Simulation summary

crystal	functional	remark	result
reaction cyclo[CH(Si)CHCHCHCH]* → (Cp)* + Si* on Si-terminated TaSi2(10-12)	harmonic transition-state theory on r2SCAN+rVV10//rev-vdW-DF2	the same calculation in rev-vdW-DF2 missed its lab check on barriers	200 °C forward rate constant, log10(k/s⁻¹) 1.9; 300 °C forward rate constant, log10(k/s⁻¹) 4.1; 400 °C forward rate constant, log10(k/s⁻¹) 5.6; base-10 logarithm of the per-site reverse rate constant in s⁻¹ at 300 °C and unit coverages 5.5
the reaction SiI4* → SiI3* + I* on Si-terminated NbSi2(10-12)	harmonic transition-state theory on rev-vdW-DF2	this method missed its lab check on barriers; it probably has a faster way to split	200 °C forward rate constant, log10(k/s⁻¹) 11.1; 300 °C forward rate constant, log10(k/s⁻¹) 11.4; 400 °C forward rate constant, log10(k/s⁻¹) 11.6; base-10 logarithm of the per-site reverse rate constant in s⁻¹ at 300 °C and unit coverages -3.3; log10 γ at 300 °C, γ = reaction probability per gas-surface collision 0.0
O atom transfer from adsorbed MoOI3 to the Si-terminated Mo3Si(110) surface, leaving MoI3*	harmonic transition-state theory on optB88-vdW//rev-vdW-DF2	the same calculation in rev-vdW-DF2 missed its lab check on barriers	200 °C forward rate constant, log10(k/s⁻¹) 5.7; 300 °C forward rate constant, log10(k/s⁻¹) 7.0; 400 °C forward rate constant, log10(k/s⁻¹) 7.9; base-10 logarithm of the per-site reverse rate constant in s⁻¹ at 300 °C and unit coverages 5.6
reaction Mo(Cp)* → Mo* + (Cp)* on Mo(111)	harmonic transition-state theory on optB88-vdW//rev-vdW-DF2	the same calculation in rev-vdW-DF2 missed its lab check on barriers; DFT didn't follow the whole path	200 °C forward rate constant, log10(k/s⁻¹) 0.7; 300 °C forward rate constant, log10(k/s⁻¹) 2.7; 400 °C forward rate constant, log10(k/s⁻¹) 4.2; base-10 logarithm of the per-site reverse rate constant in s⁻¹ at 300 °C and unit coverages 6.8